First-principles data

* rhombohedral Al$_{3}$N$_{7}$Sc$_{4}$ (space group R3m, #160): GGA-PBEsol (remark: without LO-TO splitting) highest phonon wavenumber at q = 0 (without LO–TO splitting) 738 cm-1
* rhombohedral ordered Ga$_{0.75}$Al$_{0.25}$P$_{0.25}$As$_{0.75}$ (space group R3m, #160), at 6 GPa: HSE (remark: without LO-TO splitting) highest phonon wavenumber at q = 0 (without LO–TO splitting) 416 cm-1
* cubic ordered FrBa$_{0.5}$Sr$_{0.5}$F$_{3}$ (space group Fm-3m, #225), +2% (111) biaxial strain: HISS (remark: without LO-TO splitting) highest phonon wavenumber at q = 0 (without LO–TO splitting) 417 cm-1
* monoclinic As$_{2}$NaO$_{7}$Y (space group C2, #5), -2% [100] uniaxial strain: r²SCAN (remark: without LO-TO splitting) highest phonon wavenumber at q = 0 (without LO–TO splitting) 917 cm-1
* rhombohedral ordered Ga$_{0.5}$Al$_{0.5}$N (space group R3m, #160): GGA-PBEsol (remark: without LO-TO splitting) highest phonon wavenumber at q = 0 (without LO–TO splitting) 707 cm-1
* tetragonal LaPRh$_{2}$Si$_{2}$ (space group I4/mmm, #139): GGA-PBEsol (remark: without LO-TO splitting) highest phonon wavenumber at q = 0 (without LO–TO splitting) 475 cm-1
* rhombohedral AgScSe$_{2}$ (space group R-3m, #166): GGA-PBEsol (remark: without LO-TO splitting) highest phonon wavenumber at q = 0 (without LO–TO splitting) 239 cm-1
* orthorhombic AlAsB$_{3}$P$_{3}$ (space group Amm2, #38), at 3 GPa: GFN1-xTB (tight binding) (remark: without LO-TO splitting) highest phonon wavenumber at q = 0 (without LO–TO splitting) 718 cm-1
* orthorhombic CdGeLi$_{2}$Se$_{2}$Te$_{2}$ (space group Fmm2, #42): GGA-PBEsol (remark: without LO-TO splitting) highest phonon wavenumber at q = 0 (without LO–TO splitting) 385 cm-1
* rhombohedral Ag$_{3}$K$_{3}$Sb$_{2}$ (space group R-3m, #166): r²SCAN (remark: without LO-TO splitting) highest phonon wavenumber at q = 0 (without LO–TO splitting) 200 cm-1
* monoclinic LaN$_{4}$Sr (space group C2, #5): PET-OMAD-S (machine-learned potential) (remark: without LO-TO splitting) highest phonon wavenumber at q = 0 (without LO–TO splitting) 1484 cm-1
* FeS (space group P4/nmm): rVV10 (remark: without LO-TO splitting) highest phonon wavenumber at q = 0 (without LO–TO splitting) 390 cm-1
* Al4AsS3 (space group I4/mmm), +3.6% uniaxial strain along [001]: HSEsol (remark: without LO-TO splitting) highest phonon wavenumber at q = 0 (without LO–TO splitting) 318 cm-1
* tetragonal AlCd$_{2}$NaS$_{4}$ (space group I-42m, #121), constrained to the NaMg$_{2}$AlS$_{4}$ lattice: HSE (remark: without LO-TO splitting) highest phonon wavenumber at q = 0 (without LO–TO splitting) 473 cm-1
* orthorhombic N$_{2}$ScY (space group Pmmm, #47): r²SCAN (remark: without LO-TO splitting) highest phonon wavenumber at q = 0 (without LO–TO splitting) 623 cm-1
* vacancy-ordered double perovskite Br$_{6}$K$_{2}$Ru: SevenNet-l3i5 (machine-learned potential) (remark: without LO-TO splitting) highest phonon wavenumber at q = 0 (without LO–TO splitting) 230 cm-1
* Mn2CoGa (space group F-43m): r²SCAN (remark: without LO-TO splitting) highest phonon wavenumber at q = 0 (without LO–TO splitting) 284 cm-1
* orthorhombic ordered BeCdS$_{0.5}$Te$_{1.5}$ (space group Pmm2, #25), constrained to the Be$_{2}$Hg$_{2}$STe$_{3}$ lattice: r²SCAN (remark: without LO-TO splitting) highest phonon wavenumber at q = 0 (without LO–TO splitting) 488 cm-1
* WMo2 (space group P-1), -1.5% biaxial strain in the (010) plane: PET-MAD-S 1.6 (machine-learned potential) (remark: without LO-TO splitting) highest phonon wavenumber at q = 0 (without LO–TO splitting) 230 cm-1
* Sr2CuO4 (space group I4/mmm): SevenNet-0 (machine-learned potential) (remark: without LO-TO splitting) highest phonon wavenumber at q = 0 (without LO–TO splitting) 452 cm-1
* tetragonal Al$_{3}$Cu$_{3}$Se$_{8}$Si (space group P-4, #81): GGA-PBEsol (remark: without LO-TO splitting) highest phonon wavenumber at q = 0 (without LO–TO splitting) 421 cm-1
* hexagonal BiInO$_{2}$ (space group P6$_{3}$/mmc, #194): SevenNet-0 (machine-learned potential) (remark: without LO-TO splitting) highest phonon wavenumber at q = 0 (without LO–TO splitting) 515 cm-1
* monoclinic BeBrCl$_{3}$Cu$_{2}$ (space group Cm, #8), -0.8% (010) biaxial strain: r²SCAN (remark: without LO-TO splitting) highest phonon wavenumber at q = 0 (without LO–TO splitting) 536 cm-1
* rhombohedral IrNi$_{3}$Y$_{2}$ (space group R-3m, #166): PET-OMat-S (machine-learned potential) (remark: without LO-TO splitting) highest phonon wavenumber at q = 0 (without LO–TO splitting) 255 cm-1
* monoclinic hafnium trisulphide (HfS$_{3}$) (space group P2$_{1}$/m, #11), +2% [100] uniaxial strain: r2SCAN+D3(BJ) (remark: without LO-TO splitting) highest phonon wavenumber at q = 0 (without LO–TO splitting) 535 cm-1 [lab value: unstrained HfS3 (P21/m): highest zone-centre phonon = 524 cm⁻¹ (298 K, Ag mode, Raman)]
* triclinic Br$_{2}$GaI (space group P-1, #2): rVV10 (remark: without LO-TO splitting) highest phonon wavenumber at q = 0 (without LO–TO splitting) 290 cm-1
* tetragonal Cu$_{2}$RhTa (space group I-4m2, #119): GGA-PBEsol (remark: without LO-TO splitting) highest phonon wavenumber at q = 0 (without LO–TO splitting) 228 cm-1
* tetragonal CsF$_{5}$Sn$_{2}$ (space group I4/mmm, #139), constrained to the CsPb$_{2}$F$_{5}$ lattice: GGA-PBEsol (remark: without LO-TO splitting) highest phonon wavenumber at q = 0 (without LO–TO splitting) 305 cm-1
* tetragonal barium triselenide (BaSe$_{3}$) (space group P-42$_{1}$m, #113), +2.4% [100] uniaxial strain: r²SCAN (remark: without LO-TO splitting) highest phonon wavenumber at q = 0 (without LO–TO splitting) 254 cm-1
* tetragonal Au$_{2}$Cu$_{2}$InSn (space group I4mm, #107): HSE (remark: without LO-TO splitting) highest phonon wavenumber at q = 0 (without LO–TO splitting) 171 cm-1
* cubic AlAuZr (space group F-43m, #216): GGA-PBEsol (remark: without LO-TO splitting) highest phonon wavenumber at q = 0 (without LO–TO splitting) 257 cm-1
* rhombohedral S$_{5}$SeZr$_{3}$ (space group R3, #146): PET-OMAD-S+D3(BJ) (machine-learned potential) (remark: without LO-TO splitting) highest phonon wavenumber at q = 0 (without LO–TO splitting) 337 cm-1